First-principles data

SnHfMg₂O₆ (R3, rhombohedral), neutral missing Mg atom (site 2 of 2), 40-atom supercell by r²SCAN -> net μ_spin per cell 2 μB, largest local spin magnetic moment μ_spin 0.323 μB
wollastonite-type CaGeO₃, Na dopant on a Ca site (site 3 of 3), 1 in every 6 substituted by r²SCAN -> net μ_spin per cell 1 μB, largest local spin magnetic moment μ_spin 0.506 μB
Al₂TeSe₄ (I4/m, tetragonal), Cl dopant on a Se site, 1 in every 16 substituted by LDA -> net μ_spin per cell 1 μB, largest local spin magnetic moment μ_spin 0.326 μB
KCN (Pmmn), S substituting for N, 1 in 8 by PBEsol -> net μ_spin per cell 1 μB, largest local spin magnetic moment μ_spin 0.329 μB
ZrSnCl₆ (R-3, rhombohedral), neutral missing Zr atom, 32-atom supercell by TASK (remark: doubtful) -> net μ_spin per cell 1.973 μB
CdK₄Cl₆ (R-3c, rhombohedral), neutral antisite Cd on the K sublattice (8-fold site), 44-atom supercell by r²SCAN+rVV10 -> net μ_spin per cell 1 μB, largest local spin magnetic moment μ_spin 0.489 μB
CsGaH4 (Pnma), neutral Cs interstitial, 48-atom cell by TASK (remark: doubtful) -> net μ_spin per cell 1.003 μB
orthorhombic perovskite GaLaO₃, Nb dopant on a La site, 1 in every 8 substituted by r²SCAN -> net μ_spin per cell 2 μB, largest local spin magnetic moment μ_spin 1.514 μB
Ba2YCu4O8 (Cmmm), Co substituting for Cu (site 1 of 2), 25% Co by r²SCAN+rVV10 (remark: doubtful) -> net μ_spin per cell 1.875 μB, largest local spin magnetic moment μ_spin 1.594 μB
Y₂OS₂ (P2₁/c, monoclinic), Br dopant on a S site (5-fold site), 1 in every 16 substituted by PBEsol (remark: doubtful: the moment doesn't fit the electron count, so bands are partly filled on this k-mesh) -> net μ_spin per cell 0.809 μB, largest local spin magnetic moment μ_spin 0.036 μB
ilmenite TiNiO₃, Mo dopant on a Ni site, 1 in every 8 substituted by r²SCAN (remark: not the ground state) -> net μ_spin per cell 16 μB
Ag₃SiF₇ (Cm, monoclinic), Ga dopant on a Si site, 1 in every 4 substituted by PBEsol -> net μ_spin per cell 0.997 μB, largest local spin magnetic moment μ_spin 0.125 μB
H2MnAsO5 (C2/c), neutral As-on-Mn antisite, 36-atom cell by r²SCAN+rVV10 (remark: not the ground state) -> net μ_spin per cell 12 μB, largest local spin magnetic moment μ_spin 3.432 μB
Bi₂MnGeS₆ (R3, rhombohedral), neutral antisite Mn on the Bi sublattice (site 2 of 2), 30-atom supercell by rMS-RPBEl (remark: not the ground state; doubtful: the moment doesn't fit the electron count, so bands are partly filled on this k-mesh) -> net μ_spin per cell 15.12 μB, largest local spin magnetic moment μ_spin 4.265 μB
ZrTiSnS6 (P3m1), Ga substituting for Ti, 1 in 4 by HSE03 (remark: doubtful) -> net μ_spin per cell 0.500 μB, largest local spin magnetic moment μ_spin 0.079 μB
FeBaS₂O₈ (P-3, trigonal), neutral missing S atom, 36-atom supercell by PBEsol -> net μ_spin per cell 12 μB, largest local spin magnetic moment μ_spin 2.806 μB
Fr₂AsCl₅ (I4mm, tetragonal), neutral missing Cl atom (site 2 of 2), 32-atom supercell by r²SCAN -> net μ_spin per cell 1 μB, largest local spin magnetic moment μ_spin 0.355 μB
Mn2Cr3FeO8 (R-3m), neutral Fe-on-Cr antisite, 28-atom cell by r²SCAN+rVV10 -> net μ_spin per cell 10 μB, largest local spin magnetic moment μ_spin 4.019 μB
Zn₂Cd₄SeTe₅ (P1, triclinic), Ga dopant on a Cd site (site 3 of 4), 1 in every 8 substituted by r²SCAN+rVV10 (remark: doubtful: the moment doesn't fit the electron count, so bands are partly filled on this k-mesh) -> net μ_spin per cell 0.667 μB, largest local spin magnetic moment μ_spin 0.162 μB
tetragonal PbTiO3 (P4mm), C substituting for O (1-fold site), 1 in 18 by LDA -> net μ_spin per cell 2 μB, largest local spin magnetic moment μ_spin 1.216 μB
montroydite (HgO) (Pnma, orthorhombic), Fe dopant on a Hg site, 1 in every 16 substituted by r²SCAN+rVV10 (remark: doubtful: the moment doesn't fit the electron count, so bands are partly filled on this k-mesh) -> net μ_spin per cell 4.963 μB, largest local spin magnetic moment μ_spin 3.790 μB
CoNaCs₂F₆ (R-3m, rhombohedral), Mg dopant on a Na site, 1 in every 4 substituted by PBEsol -> net μ_spin per cell 15 μB, largest local spin magnetic moment μ_spin 3.045 μB
Cu₂MgSiSe₄ (Pmn2₁, orthorhombic), Ni dopant on a Cu site, 1 in every 8 substituted by r²SCAN+rVV10 -> net μ_spin per cell 1 μB, largest local spin magnetic moment μ_spin 0.918 μB
chalcopyrite CdGeP₂ (I-42d, tetragonal), Sn dopant on a P site, 1 in every 16 substituted by PBEsol+D3 (remark: doubtful) -> net μ_spin per cell 0.087 μB, largest local spin magnetic moment μ_spin 0.032 μB
Au, vanadium on a lattice site, 1 in every 27 substituted by HLE17 (remark: doubtful) -> net μ_spin per cell 4.198 μB
Zn₅CdO₆ (Cm, monoclinic), neutral missing Zn atom (site 2 of 5), 24-atom supercell by r²SCAN+rVV10 -> net μ_spin per cell 1.961 μB, largest local spin magnetic moment μ_spin 0.366 μB
In2Ga4Te5Se, As substituting for Te (site 3 of 5) in a sheet, 1 in 15 by r²SCAN (remark: doubtful) -> net μ_spin per cell 0.500 μB, largest local spin magnetic moment μ_spin 0.064 μB
TlBa₂KI₆ (R3, rhombohedral), Na dopant on a Ba site (site 1 of 2), 1 in every 8 substituted by r²SCAN -> net μ_spin per cell 1 μB, largest local spin magnetic moment μ_spin 0.228 μB
ReMo₃S₇Te (Pm, monoclinic), neutral missing S atom (site 1 of 7), 24-atom supercell by HSE06+D3(BJ) -> net μ_spin per cell 0.000 μB, largest local spin magnetic moment μ_spin 0.731 μB
VBaS₂O₈ (R-3, rhombohedral), W dopant on a vanadium site, 1 in every 4 substituted by DD-RSH-CAM -> net μ_spin per cell 11 μB, largest local spin magnetic moment μ_spin 2.529 μB
NaBC (P-6m2), Ge substituting for B, 1 in 12 by PBEsol (remark: doubtful) -> net μ_spin per cell 0.103 μB, largest local spin magnetic moment μ_spin 0.003 μB
Rb2NiAs2 (Cmcm), neutral Rb vacancy (16-fold site), 30-atom cell by r²SCAN+rVV10 -> net μ_spin per cell 1 μB, largest local spin magnetic moment μ_spin 0.305 μB